First-principles data

HSE06 on r²SCAN geometries run on amorphous indium gallium oxide with an atomic In:Ga ratio of 1:2, Ga atom (bonded to 4 O; 1.74 Å from the defect) at an O vacancy (charge +2; the missing O was bonded to 1 In and 2 Ga; nearest metals Ga at 1.7 Å, Ga at 1.9 Å, In at 2.2 Å, In at 3.2 Å and Ga at 3.5 Å) (remark: such values missed their lab check; a learned potential made the glass) finished: NQCC C_Q for Ga-71 = -21.4 MHz
transition-state theory on rev-vdW-DF2//r²SCAN+rVV10 run on hydroxylated monoclinic ZrO2(-111) with 4.5 bridging OH nm⁻², reaction O-[C4H12NSi]* + Zr(NMe2)4 → O-Zr(NMe2)3* + [C4H12NSi]NMe2* (Zr(NMe2)4 = tetrakis(dimethylamido)zirconium) at a full inhibitor layer of bis(dimethylamino)dimethylsilane (bound by SiMe2(NMe2)2 + H* → SiC4H12N* + C2H7N; 2.3 per nm²), less one molecule per cell,, 1.33 nm² surface unit cell, gas-phase pressure of 10 Pa (remark: not checked against measurements; an unconfirmed saddle; with estimated vibrations) finished: log10 of the first-order rate constant for reaction of the adsorbed species, in s⁻¹, at 250 °C = -23.5
RPBE//r²SCAN+rVV10 run on clean GaN(000-1) with a 2×2 Ga-adatom reconstruction, neutral Si atom on Ga's site, surface supercell of 1.05 nm² (remark: r2SCAN+rVV10 missed its lab check; the polar slab has an unscreened field; the reference has a trapped carrier, so it depends on that one's depth) finished: segregation energy from the sixth atomic layer to an adatom's place (negative if favourable) = 1.45 eV, segregation energy from the sixth atomic layer to the second atomic layer, negative if favourable = -0.84 eV, energy of the atom in the fourth layer relative to the sixth layer = -0.17 eV
r²SCAN-D4//ωB97X-D3(BJ) run on reaction RhF2(OH)(g) + e⁻ → RhF2(g) + OH⁻(g) (remark: not checked against measurements) finished: 0 K thermochemical limit for the reaction = 0.88 eV
PBEsol ΔSCF on r²SCAN+rVV10 geometries run on amorphous InGaZnO4 surface with OH at an areal density of 6.9 nm⁻², O atom (in F4HOW; bonded to H and W, and to Ga of the surface) of the adsorbed product of the step O-WF5* + H2O → O-WF4(OH)* + HF (earlier: WF6 binds at O-H and loses F as HF), coverage = 0.86/nm2 (remark: not checked against measurements; one small patch, and a learned potential made the glass; the surface is metastable, as it has a lower form; the product may have lower forms) finished: O 1s chemical shift referenced to the oxygen atom bonded to 2 H in the free H2O molecule = -2.26 eV
LAK + Boltzmann transport with a constant relaxation time run on LiPt3B (space group P-62m), r2SCAN structure (remark: the same calculation in r2SCAN missed its lab check on Hall coefficients for a constant mean free path; so anisotropic that a polycrystal's value can lie far from the mean) finished: weak-field ordinary Hall coefficient at 295 K with the magnetic field along the a axis = 1.34 ×10⁻¹⁰ m³/C, normal Hall coefficient at 295 K in a weak magnetic field parallel to c (negative for n-type conduction) = -3.33 ×10⁻¹⁰ m³/C, ordinary Hall coefficient R0 in the weak-field limit at 295 K, averaged over directions (negative for electron-like carriers) = -0.214 ×10⁻¹⁰ m³/C
r²SCAN + defect scattering theory run on IrAl (space group Pm-3m, No. 221), off-center N on the Al site (remark: not checked against measurements) finished: residual resistivity per atomic percent in the dilute limit = 40.4 μΩ cm per at.%
r²SCAN+rVV10 run on As-for-S substitution in a freestanding 1T-phase HfS2 monolayer (remark: a lower bound, as the guest's own compounds aren't counted; not checked against measurements) finished: formation enthalpy of the neutral defect in the Hf-rich limit, with the As chemical potential set by solid As = 0.59 eV, formation enthalpy of the neutral defect in the S-rich limit, with the As chemical potential set by solid As = 3.19 eV